normal Si-O bond near the interface of (001) monoclinic HfO2 on amorphous SiO2, 0.6 Å into the amorphous SiO2 from interface 1, total charge 0, reaction: Si-O + NH3 → Si-NH2 + H-O by r2SCAN + harmonic transition-state theory (remark: one path at one site in one model; the bonds that change differ from those named; more than one step, with one saddle converged; only H's modes are counted, with one too many at the saddle; no tunnelling; not checked against measurements) → kinetic isotope effect on the forward rate, hydrogen over deuterium (at 125 °C) 2.5, kinetic isotope effect on the forward rate, hydrogen over deuterium (at 400 °C) 1.6, kinetic isotope effect on the reverse rate, hydrogen over deuterium (at 125 °C) 1.8, kinetic isotope effect on the reverse rate, hydrogen over deuterium (at 400 °C) 1.4